CuSb(PO4)2 (space group C2/m) / DFT-r2SCAN / average volume per atom: 14.0 A^3/atom
MgBe3Te4 (space group I-42m) / DFT-r2SCAN / average volume per atom: 25.2 A^3/atom
Hf2TiO6 (space group P21/c) / DFT-r2SCAN / average volume per atom: 11.1 A^3/atom
Ir2AsP3 (space group P21) / r2SCAN+rVV10 / average volume per atom: 15.7 A^3/atom
Lu3Ga5O12 (space group Ia-3d) / DFT-HSE06 / average volume per atom: 11.3 A^3/atom
LiCuAl2Te4 (space group I-4) / r2SCAN+rVV10 / average volume per atom: 28.1 A^3/atom
Rh3In2P (space group P4132) / DFT-PBEsol / average volume per atom: 15.5 A^3/atom
Sr3LaSbTe2Se (space group R3m) / r2SCAN+rVV10 / average volume per atom: 35.0 A^3/atom
TlAg2Zn2(AsO4)3 (space group I41/acd) / DFT-r2SCAN / average volume per atom: 12.1 A^3/atom
Sr8CrNb15O48 (space group P1) / DFT-r2SCAN / average volume per atom: 13.2 A^3/atom
Mg8Hg4Ti8O11 (space group P-3m1) / DFT-r2SCAN / average volume per atom: 12.3 A^3/atom
Al2GeC (space group P63/mmc) / DFT-r2SCAN / average volume per atom: 13.1 A^3/atom